DFT results

[r²SCAN+SOC] NiAs-type IrSb, platinum replacing iridium, 1-in-24 replacement: density of states N(E) averaged over approximately EF ± 0.4 eV = 0.477 states/eV per atom
[HISS] C3Mo4Si (Pmm2, No. 25), boron replacing carbon (site 2 of 3), 16.7% B doping: density of states N(E) averaged over approximately EF ± 0.4 eV = 0.313 states/eV per atom
[HSE12] Sc2HfZr2Co2 (P1): density of states N(E) averaged over approximately EF ± 0.4 eV = 0.725 states/eV per atom
[WC+SOC] rocksalt cadmium oxide: density of states N(E) averaged over approximately EF ± 0.4 eV = 0.301 states/eV per atom
[r2SCAN] Sr8Rh5 (Pm-3m): density of states N(E) averaged over approximately EF ± 0.4 eV = 0.626 states/eV per atom
[r2SCAN] Fe3Ni11PdPt (Pmm2, No. 25): density of states N(E) averaged over approximately EF ± 0.4 eV = 0.787 states/eV per atom, spin polarization ratio near the Fermi energy = -65.02 %, highest spin moment of any atom = 3.267 μ_B
[PBEsol] Cu3GaHf2 (Fmmm, No. 69), neutral hafnium-on-copper antisite defect (site 2 of 2), 36-atom simulation cell: density of states N(E) averaged over approximately EF ± 0.4 eV = 0.648 states/eV per atom
[LDA] Ag2F6Ir (P-31m, No. 162), cobalt replacing silver, 1-in-6 replacement: density of states N(E) averaged over approximately EF ± 0.4 eV = 0.671 states/eV per atom, spin polarization ratio near the Fermi energy = -40.20 %, net μ_spin per cell = 4.995 μ_B, highest spin moment of any atom = 2.640 μ_B
[PBEsol] C7Ta6Ti (R-3m, No. 166), nitrogen replacing carbon (site 1 of 4), 14.3% N doping: density of states N(E) averaged over approximately EF ± 0.4 eV = 0.324 states/eV per atom
[HSE03+SOC] Ti2Nb5Mo (I4/mmm): density of states N(E) averaged over approximately EF ± 0.4 eV = 1.210 states/eV per atom
[PBEsol] Ba2GaAl4Si3 (P-4m2), neutral Ba vacancy, 30-atom cell: density of states N(E) averaged over approximately EF ± 0.4 eV = 0.304 states/eV per atom
[PBEsol] δ-AuSn, silver replacing gold, 6.25% Ag doping: density of states N(E) averaged over approximately EF ± 0.4 eV = 0.334 states/eV per atom
[PBEsol] CGeSi2 (Cmm2, No. 35), arsenic replacing germanium (site 2 of 2), 25% As doping: density of states N(E) averaged over approximately EF ± 0.4 eV = 0.146 states/eV per atom
[HSE06] PtCo5Al6 (Cmmm): density of states N(E) averaged over approximately EF ± 0.4 eV = 0.296 states/eV per atom, spin polarization ratio near the Fermi energy = -5.71 %, highest spin moment of any atom = 1.153 μ_B
[HISS] Pt4SbSrZn (P-1, No. 2), neutral platinum monovacancy (4-fold site), 42-atom simulation cell: density of states N(E) averaged over approximately EF ± 0.4 eV = 0.194 states/eV per atom
[r2SCAN] InPd6Ti (P4/mmm, No. 123), niobium replacing titanium, 1-in-4 replacement: density of states N(E) averaged over approximately EF ± 0.4 eV = 0.359 states/eV per atom
[TM] InBi (P4/nmm): density of states N(E) averaged over approximately EF ± 0.4 eV = 0.355 states/eV per atom
[r2SCAN] LaMg6Sc (P4/mmm, No. 123), neutral scandium-on-magnesium antisite defect (next to 2 La, 10 Mg and 2 Sc), 32-atom simulation cell: density of states N(E) averaged over approximately EF ± 0.4 eV = 0.590 states/eV per atom
[r2SCAN] Au2Ir2Mg8RhRu3 (Pm, No. 6) (remark: doubtful: the average over energy may be far from the value at the Fermi level itself, and can even change the other way): density of states N(E) averaged over approximately EF ± 0.4 eV = 0.746 states/eV per atom
[PBEsol] Al3Nb12Sn (Pmmm, No. 47), neutral niobium monovacancy (site 5 of 5), 32-atom simulation cell: density of states N(E) averaged over approximately EF ± 0.4 eV = 1.091 states/eV per atom
[PBEsol] LaCuAlSi2 (I-4m2): density of states N(E) averaged over approximately EF ± 0.4 eV = 0.407 states/eV per atom
[SOGGA] PtPd4Cu4 (I4/mmm): density of states N(E) averaged over approximately EF ± 0.4 eV = 1.013 states/eV per atom
[HSE06] Mo3ReS4Se4 (Imm2), W substituting for Mo (next to 4 S and 2 Se), 1 in 6 (remark: doubtful: the average over energy may be far from the value at the Fermi level itself, and can even change the other way): density of states N(E) averaged over approximately EF ± 0.4 eV = 0.178 states/eV per atom
[PBEsol] BaNSnSr2 (P2/m, No. 10): density of states N(E) averaged over approximately EF ± 0.4 eV = 0.892 states/eV per atom